amorphous oxide with a metal composition of In:Ga:Zn = 2:3:1, Ga atom (with a share of the trapped electrons; neighbours O at 1.93, 1.95 and 1.99 Å; nearest metal Zn at 2.51 Å; 1.77 Å from the defect) at an O vacancy with one H 3.9 Å away (charge -1; as H on metal; the missing O was bonded to 1 In, 2 Ga and 1 Zn; the metals nearest to the vacant site are Zn at 1.5 Å, Ga at 1.8 Å, Ga at 2.1 Å, Zn at 2.6 Å and In at 3.6 Å) | r2SCAN (remark: a learned potential made the glass; metals trap two of the electrons, and in HSE06 such forms are almost never as stable as charge +1) | change in s-orbital occupation in the atomic sphere relative to the same atom in the defect-free structure 0.21
a free-standing (101) film of 6 cation layers cut from tetragonal (P42/nmc) Hf0.5Zr0.5O2, indexed on a 3.6 × 3.6 × 5.2 Å cell, Hf and Zr in alternate planes, with 2 H2O taken up on each face, doped with 1 Si for Hf per 45 Å² cell, dopants in the outermost cation layer at the face with the higher vacuum level before doping | r²SCAN on r²SCAN+rVV10 geometries (remark: the same calculation in r2SCAN+rVV10 missed its lab check) | segregation energy, E(Si at this site) − E(Si at slab center) -0.532 eV per Si
antiferrodistortive SrTiO$_3$, Ru atom occupying a Ti lattice site (RuTi), total magnetic moment 1 μB for q = -1 and 0 μB for q = -2 | r2SCAN (remark: depends on the cell's size; may include a distortion of the host itself; such energies were too low in their lab check) | E$_{opt}$ (vertical), electron photoionization to the conduction band from charge -2 0.88 eV | vertical PL energy, valence band hole captured by the defect at q = -2 1.42 eV
bilayer ZnI$_2$ of CdI$_2$ type with parallel layers in AbC/AbC stacking, registry given bottom first, anions in caps | r²SCAN+rVV10 (remark: not checked against measurements) | valence band maximum at 0.22 of the way from Γ to M relative to the upper vacuum level -6.340 eV | VBM weight on layer 1 from the bottom 50 % | VBM weight on layer 2 from the bottom 50 % | E$_{CBM}$ at M w.r.t. the vacuum above the top surface -3.997 eV | fraction of the CBM state localized on layer 1 from the bottom 50 % | fraction of the CBM state localized on layer 2 from the bottom 50 %
hydroxylated (111) surface of bixbyite-type In$_2$O$_3$ with a bridging OH coverage of 3.4 nm⁻², C atom (bonded to H and 2 O, and to O of the surface) of intact adsorbed HCOOH, adsorbed at a surface density of 0.56 × 10¹⁴ per cm² | r²SCAN+rVV10 (remark: at best metastable, as a reacted form is lower) | length of the C–H bond 1.10 Å | smallest bonded C–O distance 1.34 Å | max. C-O bond distance 1.45 Å | adsorbate–surface C–O bond length 1.42 Å | height h above the top non-H atom of the adsorbate-free slab 0.6 Å
gaseous NiCl2(py), name: dichloro(pyridine)nickel | G0W0@ωB97X-D3(BJ)//ωB97X-D3(BJ) (remark: not checked against measurements) | BE of occupied level 37 (levels counted from the highest, degeneracies grouped) 30.4 eV
amorphous ternary oxide containing gallium and zinc in a mole ratio of 5 to 1, O atom (neighbours Ga at 1.87 Å (which has 3 O), Ga at 1.90 Å (5 O), Zn at 1.94 Å (3 O); 2.88 Å from the defect) at an O vacancy with one H 2.9 Å away (charge 0; as H on metal; the missing O was bonded to 3 Ga; the metals nearest to the vacant site are Ga at 1.7 Å, Ga at 1.8 Å, Ga at 2.2 Å, Ga at 3.4 Å and Ga at 3.4 Å) | LAK on r²SCAN geometries (remark: a learned potential made the glass; this form is never the stable one in HSE06) | s-projected atomic spin population (PAW sphere) 0.008 electrons | n$_p$↑ − n$_p$↓ within the atomic PAW sphere 0.076 electrons
amorphous oxide with a metal composition of In:Ga:Zn = 5:1:3, O atom (bonded to 2 In and 2 Zn; 3.81 Å from the defect) at an O vacancy holding one H (charge +1; as H on metal; the missing O was bonded to 2 In and 2 Zn; nearest metals In at 1.9 Å, Zn at 2.0 Å, Zn at 2.4 Å, In at 2.6 Å and Ga at 3.5 Å) | LAK on r²SCAN geometries (remark: such values missed their lab check; a learned potential made the glass) | C_Q(¹⁷O) -1.37 MHz
Si DB backed by three Si atoms near the Si(001)/Al$_2$O$_3$ interface, 0.5 Å into the Si from interface 2, the lower (001) face of Si against Al2O3, total charge 0, reaction: Si-H → bare Si + H on a nearby anion | RPBE + transition-state theory with a kT/h prefactor (remark: one path at one site in one model; the same calculation in HSE06 missed its lab check) | lg(k$_f$/s⁻¹), ZPE-corrected, at 125 °C -6.7 | lg(k$_f$/s⁻¹), ZPE-corrected, at 400 °C 1.5 | base-10 logarithm of the reverse rate constant (s⁻¹) including zero-point energy at 125 °C 6.1 | base-10 logarithm of the reverse rate constant (s⁻¹) including zero-point energy at 400 °C 9.1
bare β-Si3N4(0001), F atom (in F3Si; bonded to Si, and to Si of the surface) of reacted SiF4 (split into F3Si (on N and Si) and F (on Si)), coverage 0.67 per nm² | HSE06 ΔSCF on r²SCAN+rVV10 geometries (remark: not checked against measurements; the surface is metastable, as it has a lower form; other products may be lower) | F 1s core-electron binding energy shift (ΔCEBE) relative to F bound to Si in an isolated SiF$_4$ molecule 0.14 eV
w-AlN, Hf–Ga complex (HfAl–GaAl), charge 0, spin 1/2, about C1 symmetry, nucleus: Al with 4 N at 1.90 to 1.92 Å, 2.98 Å from the atom with the most spin | r²SCAN on HSE06 geometries | ²⁷Al C$_Q$ -1.78 MHz | net unpaired spin inside the atomic Voronoi polyhedron 0.121 electrons
amorphous SiO2 with 4.1 OH per nm², band of the bend of OH bonded to Si (mixed with the motion of the slab's own bonds; one mode per cell) at the reacting site after the step O-H* + (O)2HfCl2* → (O)3HfCl* + HCl (earlier: HfCl4 binds at O-H and loses Cl as HCl, then the grafted group loses Cl as HCl to another O-H), 1.5 nm² cell | r²SCAN+rVV10 (remark: not checked against measurements; one small patch, and a learned potential made the glass; the product may have lower forms; less sure, as it couples to atoms that were held) | integrated IR absorption intensity per cell, polarised along the surface normal 40 km/mol
adsorbate-free Ta(110), band of the C-C stretch of CH bonded to two C and Ru (the lower in wavenumber of 2 such; one mode per cell) at the reacting site after the step RuCp2 → Ru(C5H5)* + C5H5*, slab model with a cell area of 1.2 nm² | r²SCAN+rVV10 (remark: not checked against measurements; the product may have lower forms) | integrated IR absorption intensity per cell, polarised along the surface normal 0.7 km/mol
the gas-phase protolysis YCl3 + N2H4 → Y(NH2NH)Cl2 + HCl | CCSD(T)//ωB97X-D3(BJ) (remark: the same calculation in ωB97M-V missed its lab check on transition metals' reaction enthalpies) | H(products) − H(reactants) at 298 K 38.9 kJ/mol
TaP (tantalum phosphide) in I4$_1$md, no. 109, free-standing [100] nanowire (d = 1.2 nm), Ta$_{12}$P$_{12}$ per period, 24 atoms in total | RPBE on rescaled r²SCAN geometries (remark: functionals differ widely on its moments; another spin state competes) | maximum atomic magnetic moment 0.30 μ_B | minimum local magnetic moment (negative if antiparallel to the largest) -0.29 μ_B | summed site magnetic moments Σm_i per 24-atom cell 0.04 μ_B
F on O's site in amorphous Ga-Zn oxide (Ga:Zn = 1:2), mean over sites | HSE06 (remark: a learned potential made the glass; not checked against measurements; a lower hop is often missed; one hop doesn't show how mobile it is; the sites that gave a value needn't be typical) | minimum single-hop activation energy for F migration, q = +1 1.74 eV
amorphous-phase As$_2$Se$_3$, one HF molecule, static structure, most stable location in one simulation box, center-to-nearest-atom distance in undisturbed glass: 2.72 Å, shortest contact: H···Se 2.17 Å | r²SCAN+rVV10 (remark: a learned potential made the glass) | largest harmonic wavenumber of the guest species with the host immobilized 3240 1/cm | harmonic wavenumber ν̃ of the 2nd highest guest mode in a rigid glass matrix 660 1/cm | 3rd highest harmonic eigenfrequency of the guest with the glass immobilised 620 1/cm | harmonic wavenumber ν̃ of the 4th highest guest mode in a rigid glass matrix 180 1/cm | harmonic wavenumber ν̃ of the 5th highest guest mode in a rigid glass matrix 110 1/cm | harmonic wavenumber ν̃ of the 6th highest guest mode in a rigid glass matrix 70 1/cm
amorphous In-Ga oxide (In:Ga = 3:1), O atom (bonded to 4 In; 2.75 Å from the defect) at interstitial H (charge +1; as a hydroxyl; nearest metals Ga at 2.4 Å, In at 2.6 Å, In at 2.7 Å, In at 2.8 Å and In at 3.1 Å) | r2SCAN (remark: not checked against measurements; a learned potential made the glass; without the cell's charged background, about 0.2 eV higher per unit of positive charge; with the core hole its sign may differ) | O 1s binding energy shift in the initial-state approximation, relative to the O mean in the pristine film -0.17 eV | initial-state contribution to the O 1s binding energy shift, referenced to the same atom with no defect present 0.17 eV
SnS-type SiGeSe$_2$ monolayer, SiSe side up and GeSe side down, zero-polarization structure, full cell relaxation | PBEsol (remark: not checked against measurements; the gap closes, so it's sensitive to the k-mesh) | energy referenced to the polar state 37.93 meV per 4-atom cell
TiSi$_2$ (titanium silicide) in Fddd, no. 70, Bi atom occupying a Ti lattice site (BiTi), rich limits from the elemental reference phases or the onset of spontaneous vacancy formation, neglecting secondary compound phases | r2SCAN (remark: not checked against measurements) | Bi impurity formation energy in the Ti-rich limit, referenced to bulk Bi 6.34 eV | Bi impurity formation energy in the Si-rich limit, referenced to bulk Bi 4.76 eV
C in Fd-3m, Al on C's site next to Mg on C's site, in its lowest form at each charge | DD-r²SCAN | relaxation volume in charge state 0 16.3 Å3 | (dE_f/dε_∥)_min over orientations, (001) biaxial strain, tension positive, q = 0 -894 meV/% | upper bound over defect orientations of the formation energy change per unit tensile biaxial strain in the (001) plane, defect charge 0 -829 meV/% | lowest slope of formation energy vs. tensile strain among defect orientations, uniaxial stress along [110], charge 0 -610 meV/% | dE_f/dε for uniaxial stress ∥ [110] (ε > 0 in tension, q = 0, max. over orientations) -274 meV/%
CH$_3$CH(CH$_3$)OH(ads) → CH$_3$CH(CH$_2$)OH(ads) + H(ads) on Mo(110) at a Br precoverage of 5.3 nm⁻², periodic surface cell of 1.12 square nanometres | harmonic transition-state theory on RPBE//rev-vdW-DF2 (remark: the layer rearranges into a higher form than its reference, and a lower one may exist; may be too fast, as any rise to the separated fragments isn't counted; the reactant is unbound in this method, so this means little) | log10 k$_{fwd}$ (s⁻¹) at 200 °C 1.5 | log10 k$_{fwd}$ (s⁻¹) at 300 °C 3.5 | log10 k$_{fwd}$ (s⁻¹) at 400 °C 4.8
splitting of the Zr–N bond of Zr(OH)$_3$-NHZr(OH)$_3$ (a molecular model of the oxidised surface of zirconium nitride) on reaction with HF in water, 3 additional explicit waters, etchant concentration 1 mol/L, via initial coordination of the entering group to the metal | LC-ωPBE-D3(BJ)/SMD//B3LYP-D4 (remark: this method missed its lab check; the metal has fewer neighbors than in many solids, so may react far more easily than its film; the metal may hold too few waters; ωB97M-V's barriers on metals are below measured ones; forms with a further bridge, which can be much lower, were left out) | ΔG‡(25 °C, largest rise from reactants or any earlier minimum) 57.5 kJ/mol | base-10 logarithm of the per-bond Eyring rate in s⁻¹ at 25 °C and an etchant concentration of 1 mol L⁻¹ 2.7
HfC in Fm-3m, Cl migration by the interstitial mechanism, at rest Cl takes a site of C and pushes that atom out, under 1 bar each of HCl and H2, as if the solution stayed dilute and no compound formed | r²SCAN + harmonic transition-state theory (remark: not checked against measurements; a lower path may have been missed) | base-10 logarithm of the permeability in atoms per meter per second at 100 °C -125.9 | base-10 logarithm of the permeability in atoms per meter per second at 400 °C -62.3 | base-10 logarithm of the permeability in atoms per meter per second at 800 °C -32.7
ZrO$_2$($\bar{1}$11) (monoclinic, clean surface), intact adsorbed TaCl5, adsorbed at a surface density of 0.75 × 10¹⁴ per cm² | r²SCAN on r²SCAN+rVV10 geometries | adsorption-induced vacuum level shift ΔE$_{vac}$ (relative to the surface without adsorbate) 0.83 eV
SiCl$_4$* dissociation to SiCl$_3$* + Cl* at the (100) surface of rhodium | rev-vdW-DF2 (remark: the saddle is mainly another motion than the bond's breaking; further bonds break past the saddle) | length of the breaking Si-Cl bond in the transition state 2.08 Å | imaginary frequency of the transition state (magnitude, rigid slab) 87 1/cm | q$_{Bader}$(ads) at the TS -0.03 e | zero-point vibrational energy correction to the forward reaction barrier -0.02 eV
HfCp(NMe2)3 adsorbed on bare GaN(10-10), coverage 0.55 per nm², reacted: split into HfC9H17N2 (on Ga and N) and C2H6N (on Ga), 4 Hf-C and 1 Hf-N bonds opened | HSE06-D3//r²SCAN+rVV10 (remark: not checked against measurements; other products may be lower) | adsorption energy with surface reaction, referenced to the gas-phase molecule (exothermic negative) -4.18 eV
amorphous ternary oxide containing indium and zinc in a mole ratio of 1 to 3, O atom (bonded to 2 In and 2 Zn; 2.10 Å from the defect) at an O vacancy holding two H (charge 0; as two H on metals; the missing O was bonded to 3 In and 1 Zn; nearest metals In at 1.7 Å, Zn at 2.3 Å, In at 2.4 Å, In at 2.7 Å and In at 3.6 Å) | HSE06 on r²SCAN geometries (remark: such values missed their lab check; a learned potential made the glass; the sign means little, as η is near 1) | C_Q(¹⁷O) -2.51 MHz
gas-phase dissociation Y(NH2)(NMe2)2⁺ → Y(NH2)(NMe2)⁺ + NMe2 | ωB97M-V//ωB97X-D3(BJ) (remark: not checked against measurements) | ΔE of dissociation at 0 K 1.87 eV
hydroxylated β-Ga2O3(010), with 5.8 terminal OH and 5.8 bridging OH per nm², O atom (in C9H21O3Ti; bonded to C and Ti; accepting an H bond from O; one of 3 alike) of the adsorbed product of the step O-H* + Ti(OiPr)4 → O-Ti(OiPr)3* + iPrOH, coverage 0.73 per nm² | HSE06 ΔSCF on r²SCAN+rVV10 geometries (remark: its lab check passed, but had no case like this; the product may have lower forms) | O 1s BE (vs. E$_{vac}$ of the adsorbate-free surface, one-point calibration to experiment) 536.44 eV | O 1s core-level shift with respect to the substrate line 0.68 eV
a shorted capacitor of polar (Pca21) ZrO2 (001) between Ti-ended TiN(111) electrodes, 8 cation planes thick, rock-salt TiN strained to fit the film, abrupt single-domain model, polarization counted from cubic fluorite, with 1/2 H added for each outermost cation at its top interface | TASK on r²SCAN+rVV10 geometries (remark: not checked against measurements; a band edge is near the Fermi level in r2SCAN+rVV10, so carriers may spill into the film; electrons in the film probably pin an interface's barrier; such voltages were far off in lab checks, mostly with the wrong sign) | built-in potential at zero displacement field (top minus bottom electron barrier) 0.23 V
gaseous SnMe3Br, name: bromotrimethyltin | binary-encounter-Bethe (BEB) theory on G0W0 levels//ωB97X-D3(BJ) (remark: not checked against measurements) | Maxwellian electron-impact ionization rate coefficient at T$_e$ = 2 eV 5.5e-16 m³/s | Maxwellian electron-impact ionization rate coefficient at T$_e$ = 3 eV 4.5e-15 m³/s | Maxwellian electron-impact ionization rate coefficient at T$_e$ = 5 eV 2.8e-14 m³/s | Maxwellian electron-impact ionization rate coefficient at T$_e$ = 10 eV 1.4e-13 m³/s